monoclinic Ni3PdSi4 (P21/m, No. 11) by r²SCAN -> shear modulus 80 GPa, elastic modulus 208 GPa
rhombohedral I12Sn7Te (R-3, No. 148) by r²SCAN+rVV10 -> net magnetic moment μ 0.0 μ_B/atom
tetragonal AlGa2P3 (I-4m2, No. 119), (101)-oriented surface by r²SCAN (remark: may be polar) -> γ_surf 1.3 J/m^2
orthorhombic O5SiW (Pnma, No. 62), neutral O vacancy (V_O) by r²SCAN -> change in net magnetic moment per vacancy 0.99 Bohr magnetons
tetragonal CsPZn (P4/nmm, No. 129) by r²SCAN -> calculated density 4.72 g/cm³, ΔE vs. competing phases 39 meV/atom, cohesive energy per atom 2.34 eV/atom
orthorhombic Si6TiV2 (C222, No. 21) by r²SCAN -> mean energy for a set of vacant lattice sites 2.51 eV
tetragonal SbYZr (I4/mmm, No. 139), (001)-oriented surface by RPA, on RPBE's structures -> ΔE_ads of CO at the RPA level -0.71 eV
trigonal BaSe3Y2 (P-3m1, No. 164) by r²SCAN+rVV10 -> elongation of the equilibrium crystal shape 1.01, flatness of the crystal's equilibrium form 1, area-averaged γ of the equilibrium crystal shape (ECS) 0.628 J/m^2, formation energy of a 5-nanometer particle -1.995 eV/atom
NbMo2O8 (C2/m) by r²SCAN+rVV10 -> volume per atom 15 Å³ per atom
monoclinic AuBPd4 (C2/c, No. 15), (20-1)-oriented surface by r²SCAN (remark: on (20−1), next to Pd) -> H2S dissociation barrier relative to the adsorbed molecule at the r2SCAN level 0.23 eV, r2SCAN TS energy for H2S dissociation relative to the gas-phase molecule and clean surface -0.479 eV
layered perovskite Sr2RuO4 (I4/mmm), (001) surface, slab: large by RPBE -> H2O adsorption energy using the revised PBE functional of Hammer, Hansen and Nørskov -0.58 eV
monoclinic Mg11NiY (C2/m, No. 12), (010)-oriented surface, no spin by r²SCAN -> WF 3.4 eV
orthorhombic B2Mg3O8Ti (Pmc21, No. 26) by r²SCAN+rVV10 -> bulk modulus 151 GPa
trigonal In3N2Sc9 (P-3m1, No. 164), (0001)-oriented surface by r²SCAN+rVV10 -> WF 3.9 eV
Fe3Al2Si3 (P-1), (10-1) surface, no spin by r²SCAN -> γ_surf 2.0 J/m^2
orthorhombic AlHfMo (Amm2, No. 38) by r²SCAN -> calculated density 9.53 g/cm³, ΔE vs. competing phases 11 meV/atom, cohesive energy per atom 5.55 eV/atom, density of states at the Fermi energy 0.77 per eV per atom